Calculated properties

optB86b-vdW gives a two-dimensional crystal of CdGeSe<sub>3</sub> in R3m (1 layer) a computed band gap of 0.0 eV.